DFT results

Task: estimate the RPBE on rescaled r2SCAN geometries result for cleavage along a (100) plane doped with Nb at Ti sites in cubic TiN (Fm-3m, cubic) (2.79 Nb per nm² or 1 per 4 primitive cells of the plane, neutral cell, cut between atomic planes 2.12 Å apart, with Ti and N outermost on both sides) (remark: not checked against measurements).
Answer: change in the work of rigid separation from the pure host value, per niobium atom 0.06 eV, σ_max of the rigid traction–separation curve (estimated at the r²SCAN peak position) 27.5 GPa and relative change in peak traction compared with the pure crystal, estimated at the r2SCAN peak opening 2.0 %

Q: What does r2SCAN+rVV10 on r2SCAN geometries give for cleavage through a sheet of Nb on Ru sites in the (0001) plane of Ru (P63/mmc) (3.95 Nb per nm² or 1 per 4 primitive cells of the plane, neutral cell, cut between atomic planes 2.13 Å apart) (remark: not checked against measurements)?
A: The change in the work of rigid separation from the pure host value, per niobium atom is -0.19 eV, the σ_max of the rigid traction–separation curve (estimated at the r²SCAN peak position) is 40.4 GPa and the relative change in peak traction compared with the pure crystal, estimated at the r2SCAN peak opening is -3.7 %.